## Ba2OsO6 in P-3m1
DFT-LDA results
theoretical bandgap: 1.09 eV